DFT results

monocalcium gallate (space group P21/m, monoclinic)
functional: r2SCAN
remark: doubtful
hole mass (harmonic mean over directions): 1.517 m_e